[RPBE//rev-vdW-DF2] H2O adsorbed on (111)-oriented rhodium after prior adsorption of 1.9 C₅H₅ groups per nm², supercell area of 1.57 nm² (remark: the same calculation in rev-vdW-DF2 missed its lab check on clean surfaces; the clean surface's cell may differ in width; it binds differently on the clean surface): shift in adsorption energy vs. the clean surface (positive if weaker) = -0.03 eV
[r2SCAN+rVV10] O/V(110) (single adatom) (remark: not checked against measurements; the slab's magnetism may be an artefact): adsorption energy referenced to the isolated gas-phase atom (negative if bound) = -8.069 eV
[DD-PBE0 on HSE06 geometries] alpha-Al2O3, pair made of zirconium at the aluminum position and chlorine at the oxygen position, charge 0, spin 1, about C1 symmetry, nucleus: O with 3 Al at 1.82 to 1.95 Å and 1 Zr at 2.31 Å, 2.31 Å from the atom with the most spin (remark: the ground state is unsure; the sign means little, as η is near 1): ¹⁷O nuclear quadrupole coupling e²Qq/h = 2.78 MHz
[PW6B95-D3(BJ)//ωB97X-D3(BJ)] Pt(CH3)F5 + Al(CH3)3 → Pt(CH3)2F4 + Al(CH3)2F (gas-phase ligand exchange) (remark: not checked against measurements; a species has a lower, rearranged form; strong spin-orbit coupling is left out; a species is a high-lying triplet, not what would really form): ΔH_rxn at 298 K = -398.7 kJ/mol